DFT results

| Compound | Symmetry | Method | ΔE_f [eV per atom] |
|---|---|---|---|
| monoclinic PdAu₂Zn₆ | C2/m | DFT (PBEsol) | -0.3 |